First-principles data

crystal; space group; case; method; remark; principal ⁵⁷Fe hyperfine value (smallest in size) [MHz]; principal ⁵⁷Fe hyperfine value (middle in size) [MHz]; principal ⁵⁷Fe hyperfine value (largest in size) [MHz]; core-polarization part of the isotropic ⁵⁷Fe hyperfine coupling [MHz]
rutile GeO2; P42/mnm; Fe on Ge's site, charge -1, spin 5/2, about D2h symmetry, nucleus: Fe with 6 O at 1.96 to 1.99 Å, part of the defect and with the most spin; HSE06; "transition-metal guests' couplings missed their lab check; the orbital term is left out, and may be large"; -20.6; -20.6; -20.8; -30.0